formula & method & migration barrier height ΔE$_{m}$ [eV] \\
\hline
sulfur diffusing across site 13 along the 136° Si³⁺-O-Si⁴⁺ bridge at the SiO$_{2}$/Si(110) interface (model C) & HSE06 (VASP, on relaxed structures, cutoff ev: 600, fock grid: Normal, force limit: 0.02) & 1.41 \\
silicon moving by the Si(0)-Si(2+)-O route at the boundary of SiO$_{2}$ with (110)-oriented silicon (entry 5 of model D, Si-Si length 2.35 Å, Si-O-Si angle 123 deg) at a strain of -0.1% & HSE06 (CP2K, on relaxed structures) & 0.37 \\
C hopping along Si⁰-Si³⁺-O at a Si(110)/SiO2 interface, model A (entry 62: Si-Si 2.34 Å, Si-O-Si 150°) & HSE06 (VASP, on a learned potential's structure) & 4.45 \\
O hop across the O-Si⁴⁺-O unit at site 1 (Si-O-Si bridges of 119° and 138°) in model A of amorphous SiO$_{2}$ & HSE06 (VASP, on relaxed structures) & 1.51 \\
B jump along Si(1+)-Si(1+)-O at the SiO$_{2}$/Si(110) interface (model A, entry 29: Si-Si distance 2.38 Å, Si-O-Si angle 143°) & HSE06 (VASP, on relaxed structures, arrangements: 3, test path: True) & 1.26 \\
atom of germanium migrating across linkage 12 (Si²⁺-O-Si³⁺, bond angle of 134 degrees) in model D of the interface between Si(110) and SiO$_{2}$ & HSE06 (CP2K, on a learned potential's structure, auxiliary basis: admm-tz2p, spin orbit: False) & 0.68 \\
Si⁰ → Si²⁺ → O hop of P in Si(110)/SiO$_{2}$ interface model E (entry 30, d_Si-Si = 2.35 Å, θ_Si-O-Si = 138°) & PET-MAD (a learned potential) & 1.39 \\